Calculated properties

Mn-doped Σ13 (431)[-111] symmetric tilt grain boundary in bcc Mo, one solute atom per 1.01 nm² | RPBE (remark: the same calculation in r2SCAN missed its lab check) | minimum segregation energy over all sites, relative to a substitutional site in bulk Mo (negative if bound) -0.51 eV